Task: estimate the r2SCAN ΔSCF result for an O atom (bonded to 4 Al at 1.79 to 2.27 Å; 3.5 Å from the defect's centre; 3.5 Å into the amorphous Al2O3 from the electrode's outer plane) at N on O's site (1.0 Å outside the electrode's outer plane) in a stack of Mo(110)–amorphous Al2O3–Mo(110) junction with O added at an areal density of 6.2 nm⁻² (remark: atoms' shifts narrowly missed their lab check; one small model of the interface; the stack has a lower, rebuilt form; includes a wider rearrangement of the stack; atoms move off their sites; the shift's zero is unsure by a few tenths of an eV).
Answer: O 1s XPS chemical shift from the mean binding energy 3–5.5 Å from the metal electrode in defect-free amorphous Al2O3 0.06 eV

Task: estimate the r2SCAN ΔSCF result for an O atom (neighbours Ga at 1.89 Å (which has 4 O), Ga at 1.90 Å (4 O), Ga at 2.02 Å (4 O); 1.98 Å from the defect) at an O vacancy (charge 0; the missing O was bonded to 3 Ga; nearest metals Ga at 1.5 Å, Ga at 1.7 Å, Ga at 1.9 Å, Ga at 3.6 Å and Ga at 3.6 Å) in amorphous In-Ga-O with In:Ga = 1:5 (remark: not checked against measurements; a learned potential made the glass).
Answer: O 1s chemical shift in binding energy, referenced to the average of all O sites in the defect-free film -0.16 eV

Q: What does r2SCAN give for a single interstitial Rh atom in a-AlN (charge state 0, averaged over cells) (remark: a learned potential made the glass)?
A: The Bader atomic charge of Rh at the TS of the hop is -0.64 e, the total spin moment at the transition state (TS) of the hop is 1 μ_B, the closest-atom distance from Rh in the transition-state configuration for migration is 2.00 Å and the strain energy of the amorphous host at the migration saddle point is 3.54 eV.

Q: What does ωB97X-D3(BJ) give for a ligand-exchange intermediate for WOF4(g) + Al(CH3)2Cl(g) → WOClF3(g) + Al(CH3)2F(g) (singlet, with both the reactant and the product bonds)?
A: The r_Al–F (bond formed during the reaction) is 1.78 Å and the Al–F Mayer BO (bond made in the reaction) is 0.65.

Task: estimate the harmonic transition-state theory on RPBE//rev-vdW-DF2 result for the reaction chd* → cyclo[CH2CHCHCHCHCH]* + H* on Mo(110) precovered with 1.7 PhEt per nm² (1.75 nm² cell, PhEt: ethylbenzene, chd: 1,3-cyclohexadiene) (remark: the layer rearranges into a higher form than its reference, and a lower one may exist; the search may have missed a lower arrangement of the layer; any barrier to entering the layer is left out; may be too fast, as any rise to the separated fragments isn't counted).
Answer: base-10 logarithm of the reaction probability per incident gas molecule at 300 °C, if not blocked by the layer -5.1

Q: What does r2SCAN give for S-doped GaSb (F-43m, 6.25% of Sb sites substituted, 1.1×10²¹ cm⁻³) (without spin-orbit coupling, r2SCAN+rVV10 cell size and shape kept as before doping, periodically spaced neutral dopants) (remark: the same calculation in HSE06 missed its lab check; the Fermi level is uncertain; the sampled k-points may miss some valleys)?
A: The E_F − E_V is 1.027 eV and the upward shift of the absorption onset energy is 0.576 eV.

Q: What does ωB97M-V/SMD//B3LYP-D4 give for aqueous etching of the Si-P bond in a Si(OH)3-PH2 cluster modelling P-doped silicon by anionic OH⁻ (3 extra explicit H2O, [etchant] = 1 M, associative pathway) (remark: this method missed its lab check; the change with temperature is unreliable)?
A: The largest free energy barrier at 80 °C measured from the reactants or any preceding minimum is 53.4 kJ/mol and the log10 of the Eyring rate constant per bond (s⁻¹) at 80 °C and 1 M etchant is 5.0.

Q: What does optB88-vdW//rev-vdW-DF2 give for an adlayer of Cp on Mo/Si-terminated tetragonal MoSi2(110) (1.61 nm² cell) (remark: not checked against measurements)?
A: The average formation energy per adsorbed species at 0.6 per square nanometre, relative to CH4 and H2 in the gas phase is 4.89 eV, the average formation energy per adsorbed species at 1.2 per square nanometre, relative to CH4 and H2 in the gas phase is 4.90 eV, the average formation energy per adsorbed species at 1.9 per square nanometre, relative to CH4 and H2 in the gas phase is 5.00 eV, the average formation energy per adsorbed species at 2.5 per square nanometre, relative to CH4 and H2 in the gas phase is 5.02 eV, the average formation energy per adsorbed species at 3.1 per square nanometre, relative to CH4 and H2 in the gas phase is 5.17 eV and the average formation energy per adsorbed species at 3.7 per square nanometre, relative to CH4 and H2 in the gas phase is 5.36 eV.

Q: What does HSE06-D3(BJ)//r2SCAN+rVV10 give for the reaction Cl* + H* → HCl(g) (recombinative desorption) at two neighbouring top atoms (Ge-Cl and Sn-H) on otherwise hydrogen-terminated Ge(111) surface (lateral cell area of 1.25 nm²) (remark: r2SCAN+rVV10 missed its lab check on barriers; no saddle was found)?
A: The activation energy E_a is 2.01 eV.

Q: What does RPBE give for C on the Si site at the (011) twin boundary in C54 TiSi2 (areal solute density 1/1.13 nm⁻², indices referred to a cell with a < b < c) (remark: not checked against measurements)?
A: The segregation energy from its most stable form, off the lattice sites beside an empty Si site, in bulk TiSi2 (negative if bound) (most stable site) is -0.60 eV.

Q: What does RPBE on r2SCAN geometries give for Si on the B site in HfB2 (hafnium diboride) [P6/mmm] (remark: not checked against measurements; may not be converged with the cell's size)?
A: The solution energy of Si relative to bulk Si and bulk B is 2.69 eV.

Q: What does DD-r2SCAN give for interstitial Cu neighboring In on the Hf site in monoclinic hafnium oxide [P2_1/c] (ground-state configuration in each charge state) (remark: the supercell may bias an open shell's anisotropy; not checked against measurements)?
A: The linear strain dependence of the formation energy under in-plane biaxial tension on (001), defect charge +1, Fermi level pinned at the valence band edge is -148 meV/% and the strain derivative of the defect formation energy under uniaxial tension along [100], charge state +1, Fermi level at the VBM is -69 meV/%.

Q: What does RPBE//rev-vdW-DF2 give for the reaction cyclo[CCCH2CHCCHCHCH]* + O* → cyclo[CCCHCHCCHCHCH]* + OH* on Rh(100) (remark: not checked against measurements)?
A: The surface reaction energy ΔE, each adsorbate in its own cell is 0.01 eV.

Task: estimate the RPBE result for Au diffusion along the coincidence interface of Rh(111) with Al-terminated α-Al2O3(0001) (matched at 3:1 surface cells, rotated by 30°, Al2O3 strained by -2.2% and -2.2%) (remark: the same calculation in r2SCAN missed its lab check; an idealized interface; the cell's two interfaces act on each other across the thin layer).
Answer: migration energy of the Au–vacancy pair on Rh sites along [-101] 1.60 eV and migration energy of the Au–vacancy pair on Rh sites along [1-21] 1.60 eV

Task: estimate the optB88-vdW//rev-vdW-DF2 result for NH2NH adsorbed on Ru(10-15) precovered with 1.2 chd per nm² (1.69 nm² cell, chd: 1,3-cyclohexadiene) (remark: the same calculation in rev-vdW-DF2 missed its lab check on clean surfaces; the clean surface was searched harder than the layer; the clean surface's cell may differ in width).
Answer: change in E_ads with respect to the pristine surface (positive = less strongly bound) 0.15 eV

Q: What does ωB97M-V/SMD//B3LYP-D4 with 12 explicit outer waters give for the aqueous species Cr(C6H6O7)(H2O)4⁺ (octahedral, quartet, ligand bound by 1 alcohol O and 1 carboxyl O, protonated at carboxyl O ×2; ligand, in any protonation state: citrate)?
A: The sum of IAO charges on the outer-shell water molecules is 0.50 e.

Q: What does rev-vdW-DF2//r2SCAN+rVV10 give for the reaction Mn* + 2 Cl* + H2O(g) → Mn vacancy + MnCl(OH)(g) + HCl(g) at a top Mn atom (originally bonded to 5 Cl) on MnCl2(10-14) (A = 1.58 nm² per surface cell) (remark: r2SCAN+rVV10 missed its lab check on which materials etch)?
A: The ΔE_rxn per atom removed (overall reaction) is 3.08 eV.

Q: What does rev-vdW-DF2//r2SCAN+rVV10 give for the etch step Br2(g) → Br (on 1 O) + Br (on 1 W) (Br2 breaking its Br-Br bond) on unmodified (001) face of monoclinic-phase WO3 (A = 1.08 nm² per surface cell) (remark: not checked against measurements)?
A: The activation energy from the adsorbed state is 1.52 eV, the transition-state energy vs. reactants at infinite separation is 1.05 eV, the backward reaction barrier is 0.27 eV and the overall activation barrier (maximum energy increase from any state to a subsequent one) is 1.52 eV.

Q: What does HISS give for an O vacancy near the interface of amorphous Al2O3 on bixbyite In2O3(001) (mixed Al/In coordination (2 Al, 2 In), 0.0 Å inside a-Al2O3 from interface 2) (remark: one site in one model; shallow levels aren't counted; the defect moves or rebonds away from this site; includes a wider rearrangement of the stack; a lower structure may be missing)?
A: The net charge of the most stable defect state at E_F − E_V = 0 in bixbyite In2O3 is 2 e and the ground-state defect charge q for ε_F at the conduction-band minimum of In2O3 (bixbyite) is 0.00 e.

Q: What does HSE06 give for Y on the La site neighboring Ge on the La site in hexagonal lanthanum oxide [P-3m1] (ground-state configuration in each charge state) (remark: not checked against measurements)?
A: The change in defect formation energy at -1.5% volumetric strain under hydrostatic deformation, charge state +1, Fermi level at the VBM is -55 meV, the change in defect formation energy at +1.5% volumetric strain under hydrostatic deformation, charge state +1, Fermi level at the VBM is 32 meV, the strain-induced shift in formation energy under -2% in-plane biaxial strain on (001), q = +1, E_F = E_VBM is -663 meV, the strain-induced shift in formation energy under +2% in-plane biaxial strain on (001), q = +1, E_F = E_VBM is 564 meV, the change in defect formation energy at -1% strain under uniaxial stress along [100], charge state +1, Fermi level at the VBM is -23 meV and the change in defect formation energy at +1% strain under uniaxial stress along [100], charge state +1, Fermi level at the VBM is 57 meV.

Task: estimate the PBEsol ΔSCF on HSE06 geometries result for an O atom (bonded to 1 P at 1.59 Å and 1 Si at 1.60 Å with an angle of 166°; bonded to the added P; 4.0 Å into the amorphous SiO2 from the interface) at a Si dangling bond (backed by three O) with P in place of the Si (charge 0; 4.3 Å into the amorphous SiO2 from the interface) in a stack of SiO2-on-silicon system with (110) substrate orientation (remark: atoms' shifts narrowly missed their lab check; one small model of the interface).
Answer: O 1s binding energy shift relative to the average inside the defect-free amorphous SiO2 -0.19 eV, O 1s initial-state shift with respect to the average binding energy in the interior of the amorphous SiO2 without the defect 0.06 eV and final-state shift ΔE_FS(O 1s) vs. the mean line inside a-SiO2 without the defect -0.25 eV

Task: estimate the ωB97X-V result for the product-side complex on the gas-phase ligand-exchange pathway from WO(CH3)F3 + Al(CH3)3 to WO(CH3)2F2 + Al(CH3)2F (S = 0).
Answer: r_F–Al (extra reactant–reactant bond) 1.83 Å, Mayer bond order of the additional F–Al bond between the two reactants 0.59 and sum of Hirshfeld charges on the atoms of the first reactant -0.07 e

Task: estimate the r2SCAN molecular dynamics result for the recoil ejection of HF from the surface of clean Ge(100)-p(2×2) buckled-dimer surface after addition of 6.3 HF per nm² (HF kicked as a whole along the outward surface normal, no covalent bonds to the surface, F outermost, 1.28 nm² cell, 0 K) (remark: this method missed its lab check on differences between elements' cohesive energies; may be off, as the trajectory didn't conserve energy well; the threshold for a recoil of one of its atoms alone could be quite different).
Answer: recoil ejection threshold 1.36 eV and recoil threshold in units of the frozen-atom removal energy 1.16

Q: What does r2SCAN with a full core hole give for an O atom (neighbours Ga at 1.91 Å (which has 4 O), Ga at 1.92 Å (4 O), Ga at 1.98 Å (4 O); 2.19 Å from the defect) at an O vacancy (charge +2; the missing O was bonded to 3 Ga; nearest metals Ga at 1.8 Å, Ga at 1.8 Å, Ga at 2.3 Å, Zn at 3.3 Å and Zn at 3.4 Å) in amorphous Ga-Zn-O with Ga:Zn = 1:1 (remark: such values missed their lab check; a learned potential made the glass; includes a lasting rearrangement of the glass)?
A: The oxygen K-edge absorption threshold shift ΔE relative to the same atom in the absence of the defect is 0.18 eV and the O K-edge NEXAFS centroid shift referenced to the same atom without the defect is -0.35 eV.